Computed values

We ran HSE06 on LaIr2Zn2 (space group I4/mmm) (+3.6% shear strain between [100] and [001]) and found that its density of states within about 0.2 eV of the Fermi level is 0.313 states/eV per atom, its energy relative to the unstrained cell is 1.694 meV/atom and its shear stress is 0.771 GPa.

We ran OFR2 on monoclinic Ag2HgPbS2Te2 (space group C2, no. 5) (uniaxial [010] strain of +2%) and found that its density of states within about 0.2 eV of the Fermi level is 0.223 states/eV per atom.